Computed values

## tetragonal Ga4PtIr3 (P4/mmm), (110) slab, 10.3 Å thick film
vdW-DF3-opt2 results
remark: doubtful: it includes the strain energy of another functional's geometry
surface energy: 1.58 J m-2

## hexagonal CoSr3C3N3 (P63/m), (0001) slab, 10.7 Å thick film
DFT (r2SCAN) results
surface energy: 0.71 J m-2

## monoclinic Al3LaO6 (C2/c), (001) slab, 5.4 Å thick film
DFT (r2SCAN) results
surface energy: 1.30 J m-2

## TaNb6Mo2 (C2/m), (100) surface, 19.5 Å film
DFT (PBEsol) results
surface energy: 3.10 J m-2

## monoclinic VNiO4 (C2/m), (110) slab, 10.5 Å thick film
DFT (PBEsol) results
surface energy: 0.57 J m-2

## Be2SnGeP4 (I-4), (100) surface, 5.3 Å film
vdW-DF2 results
remark: doubtful: it includes the strain energy of another functional's geometry
surface energy: 0.99 J m-2

## trigonal Al2Zn3Cu4 (P-3m1), (10-10) slab, 10.8 Å thick film
DFT (PBEsol) results
surface energy: 1.39 J m-2

## SrCa2Ga (P4/mmm), (110) surface, 10.6 Å film
DFT (r2SCAN) results
surface energy: 0.49 J m-2

## monoclinic CuSc2Ge2 (C2/m), (010) slab, 4.0 Å thick film
rev-vdW-DF2 results
remark: doubtful: it includes the strain energy of another functional's geometry
surface energy: 1.61 J m-2

## rhombohedral AuAg3Se2 (R32), (10-10) slab, 4.2 Å thick film
DFT (LDA) results
remark: doubtful: it includes the strain energy of another functional's geometry
surface energy: 0.43 J m-2

## tetragonal GeTe2 (I-42d), (110) slab, 8.3 Å thick film
HSE12 results
remark: doubtful: it includes the strain energy of another functional's geometry
surface energy: 0.46 J m-2

## rhombohedral Ag2AuPt (R-3m), (11-20) slab, 8.4 Å thick film
DFT (r2SCAN) results
surface energy: 1.34 J m-2

## NaCl-type GaTe, (110) slab, 10.2 Å thick film
DFT (PBEsol) results
surface energy: 0.50 J m-2

## Co2Ge (Pnma), (100) surface, 4.9 Å film
MACE-MPA-0 (machine-learned potential) results
surface energy: 1.44 J m-2

## LaPtBi (P63mc), (11-20) surface, 4.7 Å film
DFT (PBEsol) results
surface energy: 0.86 J m-2

## trigonal Ni2PtCo3 (P3m1), (11-20) slab, 6.4 Å thick film
EAM (force field) results
surface energy: 2.28 J m-2